Computed values

With r²SCAN+rVV10, we obtain for the band of the O-H stretch of OH bonded to Hf (one mode per cell) at the reacting site after the step Hf-O-H* + HfCl4 → Hf-O-HfCl3* + HCl (earlier: HfCl4 binds at O-H and loses Cl as HCl, then H2O replaces the grafted group's Cl with OH, releasing HCl (three times)) on α-cristobalite SiO2(101) surface with 4.9 single silanol groups per nm² (slab model with a cell area of 1.6 nm²) (remark: such values missed their lab check in r2SCAN+rVV10; the product may have lower forms) an ω_harm of 3860 cm-1, a Morse-estimated fundamental ν01 of 3675 cm-1 and a harmonic vibrational frequency upon H-to-D isotopic substitution of 2813 cm-1.
Calculations on the hydrogen-hydrogen pair (H(i)–H(i)) in 2H-WS2 [No. 194] (2H polytype, at the measured lattice, charge 0, C2h symmetry, local vibrational mode: the 3rd highest of 5, mainly a rattling of the whole H2 molecule) with r2SCAN yield a harmonic vibrational wavenumber of 665 cm-1 and an ω_harm (H → D at both defect H sites) of 503 cm-1.